First-principles data

| compound | space group | case | method | remark | result |
|---|---|---|---|---|---|
| Hf2CoPdCu2Al2 | P-4m2 | - | r2SCAN + SOC | - | orbital magnetic moment of hafnium with spins along c 0.006 μ_B; orbital magnetic moment of hafnium with spins along the a axis 0.004 μ_B |
| tetragonal K2SnCl6 | P4/mnc | electrons | r2SCAN + SOC | - | Seebeck coefficient S at T = 600 K and doping concentration 1e+21 cm⁻³ -41 uV/K |
| Ta4Nb4Pt | I4/mmm | - | r2SCAN | - | main component V_zz of the EFG tensor at Pt 24.4 ×10²¹ V/m²; (V_xx − V_yy)/V_zz at the Pt site 0.00 |
| Ca2Ta2O7 | C2/m | native O interstitial (O_i) | r2SCAN with HSE06 band edges | - | zero-phonon transition energy for hole capture by the q = -1 defect 3.17 eV; Franck-Condon shift d_FC for capture of a hole by a center of charge -1 2.21 eV; average vibrational quantum for hole capture by a center of charge -1 32 meV; lower bound to the Huang-Rhys S factor for hole capture at a centre in charge state -1 69.6; classical energy barrier for hole capture by multiphonon emission at charge -1 0.10 eV; luminescence band maximum for radiative capture of a hole by the defect with charge -1 0.96 eV |
| BeZnSn2As4 | I-4 | Be vacancy | HSE06 | further charges may be stable | ε(0/1+) − E_v 0.16 eV; E_c − ε(0/1+) 0.99 eV; ε(2-/0) − E_v 0.35 eV; E_c − ε(2-/0) 0.80 eV |
| C14H16N2O3S | Pc | - | r2SCAN+rVV10 shifted to the HSE06 gap | - | V_d 7.3 |
| Pd4Ag3Au | I4/mmm | - | r2SCAN | - | magnitude of e²qQ/h at the Au site 65.4 MHz; highest ν_NQR(Au) 32.7 MHz |
| SnHPO3 | Cc | - | r2SCAN+rVV10 | - | Sn RMS displacement per axis at 0 K 0.042 angstrom; H RMS displacement per axis at 0 K 0.132 angstrom; P RMS displacement per axis at 0 K 0.046 angstrom; O RMS displacement per axis at 0 K 0.064 angstrom |
| YSnF7 | P21/c | negative charge carriers (e⁻) | r2SCAN + SOC | - | Seebeck coefficient S at T = 300 K and doping concentration 1e+21 cm⁻³ -18 uV/K |
| TiP-type HfAs | - | p-type carriers | r2SCAN + SOC | The undoped crystal's own electrons and holes change the coefficient by 10 μV/K or more up to 10²¹ per cm³ at 300 K, up to 10²¹ at 600 K and up to 10²¹ at 900 K, and the second set's often at heavier doping and lower temperature too. Those values, of which some even have their sign reversed, hang on the overlap, and on giving electrons and holes the same relaxation time. r2SCAN can close a real gap. HSE06 gives these bands no gap | Seebeck coefficient S at T = 300 K and doping concentration 1e+21 cm⁻³ -6 uV/K |
| P4/nmm Bi2OS2(001) on top of P-43m Cu3NbSe4(100) | - | - | r2SCAN+rVV10 | - | separation work 0.50 J m-2; interfacial dipole shift -0.85 eV |
| Mn2Pd3Zn | P2/m | - | r2SCAN + SOC | - | MAE per unit volume 0.011 MJ/m³; MAE 0.0031 meV per magnetic atom |
| C2/m Ni3Sn4(100) on top of Fm-3m MgS(100) | - | - | r2SCAN+rVV10 | - | interfacial dipole shift 1.03 eV |
| SrPdPt2Ga4 | R-3m | - | r2SCAN | - | main component V_zz of the EFG tensor at Pd -0.29 ×10²¹ V/m² |
| Sr2CeIrO6 | P21/c | - | r2SCAN | - | main component V_zz of the EFG tensor at Ir -24.9 ×10²¹ V/m²; (V_xx − V_yy)/V_zz at the Ir site 0.09 |
| amorphous Fe66B17Hf9Co8 | - | - | r2SCAN | a learned potential made the glass; the density missed its lab check | mean coordination by solid-angle shells 12.085; mean bond length by solid-angle shells 2.534 Å |
| Fe3RhAl4 | P4/mmm | - | r2SCAN | - | electronic DOS at the Fermi energy 0.26 per eV per atom |
| Fe2Ni3Ir | P21/m | 193Ir Mössbauer spectroscopy | r2SCAN | - | Ir quadrupole splitting 0.35 mm/s; main component V_zz of the EFG tensor at Ir 2.24 ×10²¹ V/m²; (V_xx − V_yy)/V_zz at the Ir site 0.36 |
| anti-CdCl2-type Cs2O | - | substitutional Ba impurity at the Cs site (BaCs), Δμ at the growth limit of lowest defect ΔH_f | r2SCAN+rVV10 with HSE06 band edges | further charges may be stable | formation energy E_f of the defect with charge +1 for a Fermi level at the top of the valence band -1.41 eV; formation energy E_f of the defect with charge 0 for a Fermi level at the top of the valence band 0.68 eV; formation energy E_f of the defect with charge -1 for a Fermi level at the top of the valence band 3.64 eV |
| double perovskite La2ZnPtO6 | - | substitutional Zr impurity at the La site (ZrLa) | r2SCAN with HSE06 band edges | further charges may be stable | zero-phonon transition energy for hole capture by the q = -1 defect 2.54 eV; Franck-Condon shift d_FC for capture of a hole by a center of charge -1 1.05 eV; average vibrational quantum for hole capture by a center of charge -1 41 meV; lower bound to the Huang-Rhys S factor for hole capture at a centre in charge state -1 25.9; classical energy barrier for hole capture by multiphonon emission at charge -1 0.52 eV; luminescence band maximum for radiative capture of a hole by the defect with charge -1 1.49 eV |
| baddeleyite-type TaON | - | O-on-N antisite defect (ON), Δμ at the growth limit of lowest defect ΔH_f | r2SCAN with HSE06 band edges | further charges may be stable | formation energy E_f of the defect with charge 0 for a Fermi level at the top of the valence band 0.48 eV |
| FeAl2Si2 | C2/m | - | HSE06 | - | computed energy gap 0.00 eV |
| Nb3Cr2Mn7 | R-3m | - | r2SCAN + SOC | - | orbital magnetic moment of chromium with spins along c -0.015 μ_B; orbital magnetic moment of chromium with spins along the a axis -0.015 μ_B |
| TaAgAu2 | P4/mmm | - | r2SCAN | - | main component V_zz of the EFG tensor at Au -5.04 ×10²¹ V/m²; (V_xx − V_yy)/V_zz at the Au site 0.00; magnitude of e²qQ/h at the Au site 66.7 MHz; highest ν_NQR(Au) 33.3 MHz |
| La2NBr2F | Ibam | Br vacancy, in the growth that favours it most | r2SCAN with HSE06 band edges | - | formation energy with the Fermi level at midgap -0.78 eV |
| FrIrTeO6 | Imma | 193Ir Mössbauer spectrum | r2SCAN | - | Ir quadrupole splitting -4.91 mm/s; main component V_zz of the EFG tensor at Ir -30.9 ×10²¹ V/m²; (V_xx − V_yy)/V_zz at the Ir site 0.43 |
| ordered Ta0.5Nb0.5Co3 | Pmm2 | - | r2SCAN + SOC | - | MAE per unit volume 1.45 MJ/m³; MAE 0.15 meV per magnetic atom |
| R-3m Ge4As2Te7(0001)/I-4 InPS4(100) | - | - | r2SCAN+rVV10 with HSE06 band edges | - | valence band offset E_v(Ge4As2Te7) − E_v(InPS4) 2.85 eV; conduction band offset E_c(Ge4As2Te7) − E_c(InPS4) -0.50 eV |
| Co3IrGa4 | I4/mmm | - | r2SCAN + SOC | - | MAE per unit volume -2.06 MJ/m³; MAE -0.42 meV per magnetic atom |
| Zr3Fe2Pd | P4/mmm | - | r2SCAN | - | mean spins by Hirshfeld partitioning (Fe) 1.70 μB |
| a-Sr0.7Hf0.3O1.3/GaN | - | - | r2SCAN with hybrid band edges | a learned potential made the glass; this method missed its lab check | valence band offset (barrier for holes) 0.265 eV |
| Pnma SrSnO3(010) on P4/nmm Bi2OS2(001) | - | - | r2SCAN+rVV10 with HSE06 band edges | - | valence band offset E_v(SrSnO3) − E_v(Bi2OS2) -1.88 eV; conduction band offset E_c(SrSnO3) − E_c(Bi2OS2) 1.03 eV |